Computed values

HSE06@PBE gives the (11-20) surface of CdZnSeTe (P3m1) (4.4-Å-thick slab) a theoretical smallest direct gap of 3.109 eV.
PBE predicts that the (100) surface of FePtNi (Imm2) (5.4 Å film) has a surface energy of 2.07 J/m².
EAM (force field) predicts that Cu5Al (P2/m) has a volume of 12.6 Å³ per atom.
HSEsol predicts that NaLaO2 (sodium lanthanum oxide) (I4_1/amd) has a theoretical band gap of 4.45 eV.